When the aqueous half-reaction [SeO2(OH)2] + 2 H⁺ + 2 e⁻ ⇌ [SeO(OH)2] + H2O is calculated with DLPNO-CCSD(T)/CBS//B3LYP-D4 plus ωB97M-V/SMD solvation with no outer waters (remark: the same calculation in ωB97M-V/SMD missed its lab check; the method's mean absolute error on like measurements is 0.29 V), the standard reduction potential vs SHE is 1.31 V.

We ran ωB97M-V/SMD//B3LYP-D4 with 12 explicit outer waters on the aqueous half-reaction [Co(C2H7NO)(H2O)4]³⁺ + e⁻ ⇌ [Co(C2H7NO)(H2O)4]²⁺ (ligand, in any protonation state: ethanolamine) (remark: the method's mean absolute error on like measurements is 0.19 V) and found that its standard reduction potential vs SHE is 1.43 V.

When the aqueous half-reaction [Cu(H3SiO4)(H2O)5]⁺ + e⁻ ⇌ [Cu(H3SiO4)(H2O)] + 4 H2O (ligand, in any protonation state: silicate) is calculated with ωB97M-V/C-PCM//B3LYP-D4 with no outer waters and a literature proton hydration energy (remark: the same calculation in ωB97M-V/SMD missed its lab check), the standard reduction potential vs SHE is 0.62 V.

When the aqueous half-reaction [Co(C2H3N3)(H2O)5]³⁺ + e⁻ ⇌ [Co(C2H3N3)(H2O)5]²⁺ (ligand, in any protonation state: 1,2,4-triazole) is calculated with LC-ωPBE-D3(BJ)/SMD//B3LYP-D4 with no outer waters and a literature proton hydration energy (remark: the same calculation in ωB97M-V/SMD missed its lab check; the method's mean absolute error on like measurements is 0.44 V), the standard reduction potential vs SHE is 2.38 V.

When the aqueous half-reaction [MoOF(OH)3]⁻ + H2O + e⁻ ⇌ [MoF(OH)5]²⁻ is calculated with ωB97M-V/SMD//B3LYP-D4 with no outer waters and a literature proton hydration energy (remark: this method missed its lab check; the method's mean absolute error on like measurements is 0.49 V), the standard reduction potential vs SHE is -1.29 V.

We ran PBE0-D3(BJ)/SMD//B3LYP-D4 with no outer waters and a literature proton hydration energy on the aqueous half-reaction [Sn(C6H4O2)(OH)2(H2O)2] + 2 e⁻ ⇌ [Sn(C6H4O2)(OH)2]²⁻ + 2 H2O (ligand, in any protonation state: catecholate) (remark: the same calculation in ωB97M-V/SMD missed its lab check; the method's mean absolute error on like measurements is 0.38 V) and found that its standard reduction potential vs SHE is -0.48 V.

We ran r2SCAN-D4/SMD//B3LYP-D4 with 12 explicit outer waters on the aqueous half-reaction [SnF2(OH)3(H2O)]⁻ + 2 H⁺ + 2 e⁻ ⇌ [SnF2(OH)]⁻ + 3 H2O (remark: the method's mean absolute error on like measurements is 0.30 V) and found that its standard reduction potential vs SHE is 0.07 V.

We ran ωB97M-V/C-PCM//B3LYP-D4 with no outer waters on the aqueous half-reaction [SbOF(OH)4]²⁻ + 2 H⁺ + 2 e⁻ ⇌ [SbF(OH)4]²⁻ + H2O (remark: the same calculation in ωB97M-V/SMD missed its lab check) and found that its standard reduction potential vs SHE is 0.39 V.

We ran PBE0-D3(BJ)/SMD//B3LYP-D4 with no outer waters on the aqueous half-reaction [WO3(OH)]⁻ + 2 H2O + H⁺ + e⁻ ⇌ [WO(OH)4(H2O)]⁻ (remark: the same calculation in ωB97M-V/SMD missed its lab check; the method's mean absolute error on like measurements is 0.38 V) and found that its standard reduction potential vs SHE is -0.85 V.

When the aqueous half-reaction [Ru(OH)(H2O)5]²⁺ + H⁺ + e⁻ ⇌ [Ru(H2O)6]²⁺ is calculated with LC-ωPBE-D3(BJ)/SMD//B3LYP-D4 with no outer waters (remark: the same calculation in ωB97M-V/SMD missed its lab check; the method's mean absolute error on like measurements is 0.44 V), the standard reduction potential vs SHE is 0.57 V.

When the aqueous half-reaction [MoF3(OH)(H2O)2] + H⁺ + e⁻ ⇌ [MoF3(H2O)3] is calculated with ωB97M-V/C-PCM//B3LYP-D4 with no outer waters (remark: the same calculation in ωB97M-V/SMD missed its lab check), the standard reduction potential vs SHE is -0.10 V.

When the aqueous half-reaction [VO2Cl2(OH)]²⁻ + H⁺ + e⁻ ⇌ [VOCl2(OH)2]²⁻ is calculated with ωB97M-V/C-PCM//B3LYP-D4 with no outer waters (remark: the same calculation in ωB97M-V/SMD missed its lab check), the standard reduction potential vs SHE is 0.98 V.

When the aqueous half-reaction [Fe(CN)5(H2O)]²⁻ + e⁻ ⇌ [Fe(CN)5(H2O)]³⁻ (ligand, in any protonation state: cyanide) is calculated with ωB97M-V/C-PCM//B3LYP-D4 with no outer waters and a literature proton hydration energy (remark: the same calculation in ωB97M-V/SMD missed its lab check; a species may have a lower form), the standard reduction potential vs SHE is 0.13 V.

We ran r2SCAN-D4/SMD//B3LYP-D4 with no outer waters and a literature proton hydration energy on the aqueous half-reaction [Ti(H2O)7]⁴⁺ + e⁻ ⇌ [Ti(H2O)6]³⁺ + H2O (remark: the same calculation in ωB97M-V/SMD missed its lab check; the method's mean absolute error on like measurements is 0.26 V) and found that its standard reduction potential vs SHE is 1.68 V.

We ran LC-ωPBE-D3(BJ)/SMD//B3LYP-D4 with no outer waters on the aqueous half-reaction [Cu(OH)3(H2O)]⁻ + H⁺ + e⁻ ⇌ [Cu(OH)2]⁻ + 2 H2O (remark: the same calculation in ωB97M-V/SMD missed its lab check; the method's mean absolute error on like measurements is 0.44 V) and found that its standard reduction potential vs SHE is 1.26 V.

When the aqueous half-reaction [MoOF4(H2O)]⁻ + e⁻ ⇌ [MoF4(OH)2]²⁻ is calculated with r2SCAN-D4/SMD//B3LYP-D4 with no outer waters and a literature proton hydration energy (remark: the same calculation in ωB97M-V/SMD missed its lab check; the method's mean absolute error on like measurements is 0.26 V), the standard reduction potential vs SHE is -1.14 V.